{"compound": "β-trisilicon tetranitride", "space_group": "P6₃/m", "system": "Pd-for-Si substitution (PdSi), charge 0, spin 1, about C1 symmetry, nucleus: N with 2 Si at 1.72 to 1.73 Å and 1 Pd at 1.98 Å, 1.98 Å from the atom with the most spin", "method": "PBEsol on HSE06 geometries", "remark": "the ground state is unsure", "¹⁴N isotropic hyperfine coupling constant [MHz]": 6.23, "axial part b of the ¹⁴N hyperfine interaction (A∥ = a_iso + 2b) [MHz]": 3.40, "spin density integrated over the atom's Voronoi cell [electrons]": 0.160}
{"compound": "t-ZrO₂ (101) slab in vacuum (P42/nmc, 6 cation layers)", "system": "indexed on a 3.6 × 3.6 × 5.2 Å cell, bare, doped with 2 In for Zr and 1 O vacancy per 45 Å² cell, dopants in the second cation layer", "method": "r2SCAN+rVV10", "remark": "not checked against measurements", "energy of solution per In ion, bixbyite In₂O₃ taken up, monoclinic ZrO₂ given off [eV per In]": 0.288, "change in the vacuum level difference across the slab relative to the undoped slab (surface closer to the dopants minus surface farther away) [eV]": -0.91}
{"compound": "cubic magnesium monoxide", "space_group": "Fm3̄m", "system": "Ag-for-Mg substitution (AgMg), charge 0, spin 1/2, about D4h symmetry, nucleus: Ag with 6 O at 2.14 to 2.26 Å, part of the defect and with the most spin", "method": "PBEsol on HSE06 geometries", "spin density integrated over the atom's Voronoi cell [electrons]": 0.433}
{"compound": "low-cristobalite SiO₂(101) (single-silanol coverage: 4.9 nm⁻²)", "system": "band of the O-H stretch of hydrogen-bonded OH bonded to Si (the lower in wavenumber of 2 such; one mode per cell) at the reacting site after the step O-H* + RuCpEt(CO)2 → O-Ru(C5H5)(CO)2* + C2H6, 1.6 nm² cell", "method": "rev-vdW-DF2", "remark": "not checked against measurements; the product may have lower forms", "IIR per cell (E ⊥ surface) [km/mol]": 26}
{"compound": "Mo(110) (clean)", "system": "band of the up-and-down vibration of H bonded to three Mo (mixed with the in-plane vibration of H bonded to three Mo; one mode per cell) at the reacting site after the step NMe2* → MeN=CH2* + H* (earlier: NMe2 is adsorbed alone), 1.1 nm² cell", "method": "r2SCAN+rVV10", "remark": "such values missed their lab check in r2SCAN+rVV10; the product may have lower forms", "harmonic normal-mode frequency [cm^-1]": 1258, "harmonic frequency of the deuterated isotopologue (D replacing H) [cm^-1]": 890}
{"compound": "amorphous mixed oxide of indium, gallium and zinc in the atomic proportions 5:1:6", "system": "O atom (bonded to 1 Ga and 3 Zn at 1.82 to 2.09 Å), defect-free, quenched sample 7", "method": "r2SCAN", "remark": "such values missed their lab check; a learned potential made the glass", "C_Q (e²qQ/h) of ¹⁷O [MHz]": -3.62, "EFG asymmetry parameter η": 0.63}
{"compound": "amorphous ZrF₄", "system": "ligand transfer F* + TiCl4 → Cl* + TiFCl3, which hands Cl to a top Zr atom (originally bonded to 6 F), 1.39 nm² cell", "method": "r2SCAN+rVV10", "remark": "one site of one small amorphous model", "d(Cl–Zr) of the new bond in the product [angstrom]": 2.32}
{"compound": "zinc-blende cadmium(II) telluride", "system": "vacancy-H pair (V_Cd–Hᵢ), charge -1, atom: Te with 1 H at 1.67 Å and 3 Cd at 2.91 Å, 1.7 Å from the defect", "method": "PBEsol ΔSCF on r2SCAN geometries", "remark": "such values missed their lab check, which had only other elements", "ΔEB(Te 3d) relative to the perfect crystal [eV]": 0.57}
{"compound": "atomic H adsorbed on Si-terminated CoSi2(111) precovered with 2.7 (Cp) per nm²", "system": "1.49 nm² cell", "method": "r2SCAN+rVV10//rev-vdW-DF2", "remark": "the same calculation in rev-vdW-DF2 missed its lab check on clean surfaces; the search may have missed a lower arrangement of the layer", "formation energy w.r.t. H₂ gas [eV]": -0.52}
{"compound": "the aqueous equilibrium [Ta(C2H3O2)(OH)5]⁻ + C2H4O2 ⇌ [TaO(C2H3O2)2(OH)2(H2O)]⁻ + H2O", "system": "ligand, in any protonation state: acetate", "method": "ωB97M-V/SMD//B3LYP-D4 with 12 explicit outer waters plus a DLPNO-CCSD(T) correction found without them", "remark": "not checked against measurements, and ωB97M-V/SMD's mean absolute error on binding constants is 2.5 log units", "log Keq at 25 °C": 4.9}
{"compound": "bimolecular gas-phase abstraction step GeH₃ + WOCl₄ → GeH₃Cl + WOCl₃", "method": "ωB97X-D3(BJ)", "change in entropy from reactants to products at 298 K and 1 bar [J/(mol K)]": 30.7, "ZPE contribution to the enthalpy of reaction [kJ/mol]": 6.3}
{"compound": "non-crystalline Ga-Zn oxide of metal composition Ga:Zn = 5:1", "system": "Ga atom (bonded to 4 O at 1.80 to 1.89 Å) (the highest in coupling of 3 such), defect-free, quenched sample 7", "method": "r2SCAN", "remark": "such values missed their lab check; a learned potential made the glass", "⁷¹Ga quadrupolar coupling constant C_Q [MHz]": 30.1, "EFG asymmetry parameter η": 0.25}
{"compound": "Pt", "space_group": "Fm-3m", "system": "B step (close-packed, with a triangular microfacet) on the (111) surface, unreconstructed, one layer high, from the vicinal (553) surface with terraces 10.4 Å wide", "method": "PBEsol", "remark": "the same calculation in r2SCAN+rVV10 missed its lab check", "ledge formation energy per edge repeat unit [meV]": 328, "step energy per unit length [meV/Å]": 118.4}
{"compound": "P21/c HfO₂ with 6.25% of the cations replaced by Ca, charge-balanced by O vacancies at 3.12% site concentration", "system": "clamped to the polar phase's (001) plane at +2% biaxial strain, in its own lowest orientation, one quasi-random Hf30Ca2O62 cell", "method": "r2SCAN", "remark": "not checked against measurements", "energy relative to the polar o-phase (Pca2_1) film [meV per formula unit]": -73.5}
{"compound": "hexagonal La₂O₃(0001) hydroxylated to 10.0 OH groups per nm²", "system": "band of the O-H stretch of weakly hydrogen-bonded OH bonded to Hf and two La (one mode per cell) at the reacting site after the step O-H* + HfCl4 → O-HfCl3* + HCl, 1.2 nm² cell", "method": "r2SCAN+rVV10", "remark": "not checked against measurements; one of several forms of this termination; the product may have lower forms", "IIR per cell (E ⊥ surface) [km/mol]": 6.2}
{"compound": "bare Pd(111)", "system": "ordered monolayer of the amine C4H11N (R-NH2 → RNH2*, R = butyl)", "method": "optB88-vdW on rev-vdW-DF2 geometries", "remark": "not checked against measurements; r2SCAN+rVV10's magnetism here may be an artefact; a small difference, which magnifies errors", "ΔE_rxn per additional molecule for a coverage change from 3.81 to 4.36 nm⁻² (exothermic if negative) [eV]": -0.7, "ΔE_rxn per additional molecule for a coverage change from 4.36 to 5.09 nm⁻² (exothermic if negative) [eV]": -0.9}
{"compound": "water-induced Si–Si bond scission in the SiH₂(SiH₃)-SiH₃ cluster model of silicon in aqueous solution", "system": "2 further explicit waters, in pure water, direct path with no adduct", "method": "ωB97M-V/C-PCM//B3LYP-D4", "remark": "this method missed its lab check; the change with temperature is unreliable", "decadic logarithm of the Eyring–Polanyi rate per bond in s⁻¹ at 80 °C in neat water": -12.4, "decadic logarithm of the Eyring–Polanyi rate per bond in s⁻¹ at 160 °C in neat water": -9.2}
{"compound": "amorphous mixed oxide of indium, gallium and zinc in the atomic proportions 2:1:3", "system": "O atom (bonded to 4 Zn; to 1 In and 3 Zn without the defect; 2.17 Å from the defect) at an O vacancy (charge +2; the missing O was bonded to 1 In and 3 Zn; nearest metals Zn at 1.9 Å, Zn at 2.1 Å, In at 2.5 Å, Zn at 2.6 Å and Zn at 3.1 Å)", "method": "r2SCAN", "remark": "not checked against measurements; a learned potential made the glass; without the cell's charged background, about 0.2 eV higher per unit of positive charge; with the core hole its sign may differ", "initial-state O 1s core-level shift (CLS) from the mean O binding energy in the defect-free film [eV]": -0.61, "defect-induced initial-state shift in the O 1s binding energy of the same atom [eV]": 0.12}
{"compound": "pristine Si₀.₅Ge₀.₅(100) with buckled dimers in a p(2×2) arrangement", "system": "O atom (in CO; bonded to C) of reacted Mo(CO)6 (split into C5MoO5 (on Ge and Si) and CO (on Si)), coverage 0.82 per nm²", "method": "HSE06 ΔSCF on r2SCAN+rVV10 geometries", "remark": "not checked against measurements; one random arrangement of the alloy; other products may be lower; less sure, as electrons probably drifted into a level that the hole pulls down", "core-level O 1s binding-energy shift relative to O bonded to C in gaseous hexacarbonylmolybdenum [eV]": -1.34}
{"compound": "Co", "space_group": "P63/mmc", "system": "in shear on (11-20) along [0001], other stresses relaxed", "method": "PBEsol", "remark": "this method missed its lab check; in PBEsol an instability sets in before the peak", "ideal shear strength τ_max (first peak of true stress vs. strain) [GPa]": 11.7, "ideal-strength-to-shear-modulus ratio": 0.104}
{"compound": "gas-phase ligand-exchange reaction ScBr₃ + SiF₄ → ScBr₂F + SiBrF₃", "method": "CCSD(T)//ωB97X-D3(BJ)", "remark": "not checked against measurements; the saddle lies below the separated products; part of the path wasn't followed, so the barrier may be higher; its basis overbinds saddles with such heavy atoms, so the barrier is probably too low", "H(TS) − ΣH(isolated reactants) at 298 K for the singlet path [kJ/mol]": 14.7}
{"compound": "H-terminated Ge(110) (one H per top Ge atom) with 6.6 H per nm² replaced by Cl", "system": "removal of one surface atom as GeCl(g), 1.36 nm² cell", "method": "HSE06//r2SCAN+rVV10", "remark": "not checked against measurements; an upper bound", "removal energy of the most easily removed site found, with surface species providing any ligands [eV]": 3.77}
{"compound": "wurtzite ZnO", "space_group": "P63mc", "system": "Na on Zn's site next to S on O's site, charge +3, C1 but nearly Cs symmetry, local vibrational mode: the 2nd highest of 6 found about its light atoms, an asymmetric O-S-O stretch", "method": "HSE06 at r2SCAN's lattice", "remark": "its lab check passed, but had no case like this; further local modes may be missing", "mode frequency (harmonic) [cm^-1]": 795}
{"compound": "non-crystalline Ga-Zn oxide of metal composition Ga:Zn = 1:5", "system": "Zn atom (bonded to 5 O; 3.96 Å from the defect) at interstitial H (charge -1; as H on metal; nearest metals Zn at 1.7 Å, Zn at 2.0 Å, Zn at 2.4 Å, Zn at 2.5 Å and Zn at 2.9 Å)", "method": "r2SCAN", "remark": "such values missed their lab check; a learned potential made the glass; usually not the lowest form at this charge", "nuclear quadrupole coupling constant C_Q of ⁶⁷Zn [MHz]": -11.1, "EFG asymmetry parameter η": 0.27}